Crystal	Symmetry	Case	Method	Remark	Result	experimental value
Zr3NbC2N2	R-3m	-	r2SCAN meta-GGA	-	V/N 12.1 Å^3/atom	-
LaAuGa2Al4	P4/mmm	-	DFT (PBEsol)	-	incompressibility 90 GPa	-
V3C	Pnma, #62	-	HSE06 hybrid DFT	-	computed band-gap energy 0.00 eV	-
Co2Ga3	P-3m1, #164	-	HSE12s	-	C33 338.2 GPa; C44 38.07 GPa; Hill-averaged Poisson ratio 0.339	-
Zr2Ta3Ge4	P21/c, #14	-	SOGGA	-	N(E) within ~0.4 eV of E_F 0.376 states/eV per atom	-
rutile germania	P42/mnm, #136	Sn_Ge defect, 1 in 16	HSE06 hybrid DFT	-	computed largest eigenvalue gap in the neighborhood of the Fermi level 3.639 eV; computed HOMO-LUMO gap 3.639 eV	undoped GeO2 (rutile, P42/mnm): band gap 4.68 eV
Lu4Co2Sn5	C2/m, #12	-	DFT (PBEsol)	-	V/N 21.5 Å^3/atom	-
SrMgPdGe2(100) surface	I-4m2, #119	8.6 Å film	HSE12s	doubtful: it includes the strain energy of another functional's geometry	γ_surf 0.98 J m⁻²	-
Hf2PtSe4Te2	-	two-dimensional crystal	DFT-LDA	doubtful	electron affinity (EA) 4.86 eV	-
MgYPdAg	F-43m, #216	-	DFT (PBEsol)	-	incompressibility 86 GPa	-
Ca2Ag3In2(100) surface	C2/m, #12	15.3 Å film	r2SCAN meta-GGA	-	WF 3.39 eV	-
Ba3RuN3(0001) surface	P63/m, #176	5.5 Å film	r2SCAN meta-GGA	-	WF 2.25 eV	-
Y2RhSi2(100) surface	P4/mbm, #127	6.5 Å film	r2SCAN meta-GGA	-	average nearest-neighbour interatomic distance 2.664 angstrom; slab thickness between the outermost nuclei 5.300 angstrom; separation of the closest pair of atoms 2.474 angstrom	-
niobium tetratelluride	C2/c, #15	Hf_Nb defect, 1 in 6	DFT (PBEsol)	-	unit-cell parameter a 9.203 angstrom; b-axis lattice constant 9.217 angstrom; lattice parameter c 6.806 angstrom; mean distance between the dopant and its 8 nearest neighbours 2.924 angstrom; lattice volume change on a per-atom basis 0.773 %	-
MnAl12	Im-3, #204	-	DFT (PBEsol)	-	N(E) within ~0.4 eV of E_F 0.296 states/eV per atom	-
Hf2CuGe	-	slab model of the (010) surface, about 8 Å thick (on the ordered crystal's own axes), with Ni for the outermost Cu	r2SCAN meta-GGA	-	N(E) within ~0.2 eV of E_F 0.662 states/eV per atom	-
LaInOSe2(101) surface	P4/nmm, #129	7.8 Å film	N12	-	computed band-gap energy 1.33 eV	-
Tl2Pb2Se3	C2/m, #12	-	PET-MAD-S 1.6 (machine-learned potential)	-	frequency of the lowest Γ-point optical mode (negative values denote imaginary frequencies) 32.82 cm-1	-
Pb4S3Te	Fmmm, #69	-	HSEsol	doubtful: the cell's symmetry or starting geometry may have kept it from a lower structure	computed band-gap energy 0.56 eV	-
Ca2ZrO4(010) surface	Pbam, #55	4.9 Å film	WC	doubtful: it includes the strain energy of another functional's geometry	γ_surf 1.34 J m⁻²	-
Sc3Cu4Si2(10-10) surface	P-62m, #189	16.4 Å film	DFT (PBEsol)	-	WF 3.53 eV	-
YRh2Zn4(100) surface	P42/mnm, #136	11.0 Å film	BEEF-vdW	-	N(E) within ~0.2 eV of E_F 0.358 states/eV per atom	-
Cu4BiP10	R3m	Sn substituting for Bi, 1 in 4	HSE06 hybrid DFT	-	N(E) within ~0.4 eV of E_F 0.137 states/eV per atom	-
Ti3SiGe2	P63/mmc	-	HISS	-	N(E) within ~0.4 eV of E_F 0.213 states/eV per atom	-